Crystal; Symmetry; System; Functional; Result
Si3Y(0001) surface; No. 187; -; r2SCAN+rVV10; surface energy σ 0.85 J/m2
Ruddlesden-Popper strontium orthotitanate; -; start: r²SCAN; G₀W₀@r2SCAN; "minimum direct G0W0 band gap (r2SCAN starting point) 4.30 eV; E_g,dir − E_g (G0W0 on r2SCAN) 0.29 eV"
SrLaAlHfO6; R3; -; r²SCAN; "D_calc 7.17 g/cc; decomposition energy (negative if stable) 41 meV atom⁻¹; atomisation energy per atom 6.87 eV atom⁻¹"
CaLiLuMg3N4; No. 11; -; r²SCAN; formation enthalpy -1.09 eV atom⁻¹